## Pb6S3SeTe2 (C2/m), +1.8% shear strain between [010] and [100]
HSE06 results
remark: without LO-TO splitting
highest Γ-point phonon frequency: 188 cm-1

## Ga3Ir2Pd (P4/mmm, tetragonal), shear strain of +1.5% between the [100] and [001] directions
r²SCAN results
remark: without LO-TO splitting
highest Γ-point phonon frequency: 246 cm-1

## PbSi6C (P3m1)
PBEsol results
remark: without LO-TO splitting
highest Γ-point phonon frequency: 687 cm-1

## As4Cd3HgSb4 (R3m, rhombohedral)
r²SCAN results
remark: without LO-TO splitting
highest Γ-point phonon frequency: 174 cm-1

## BaMg2N2 (P-3m1, trigonal), under an applied pressure of 6 GPa
r²SCAN results
remark: without LO-TO splitting
highest Γ-point phonon frequency: 528 cm-1

## CuGaO4Sn2 (C2/m, monoclinic), +1% axial strain in the [001] direction
HSE06 results
remark: without LO-TO splitting
highest Γ-point phonon frequency: 649 cm-1

## Al2AsP (P-4m2, tetragonal)
r²SCAN results
remark: without LO-TO splitting
highest Γ-point phonon frequency: 418 cm-1

## CuGaLaNi (R3m, rhombohedral), -3% axial strain in the [1-100] direction
r²SCAN results
remark: without LO-TO splitting
highest Γ-point phonon frequency: 254 cm-1

## BaCuP (I41md, tetragonal)
PET-OMat-S (machine-learned potential) results
remark: without LO-TO splitting
highest Γ-point phonon frequency: 282 cm-1

## BrHIY (P63mc, hexagonal)
rVV10 results
remark: without LO-TO splitting
highest Γ-point phonon frequency: 980 cm-1

## AuBaGaSr (R3m, rhombohedral)
PBEsol results
remark: without LO-TO splitting
highest Γ-point phonon frequency: 164 cm-1

## BeCd2S2Se (I-4m2, tetragonal)
r²SCAN results
remark: without LO-TO splitting
highest Γ-point phonon frequency: 504 cm-1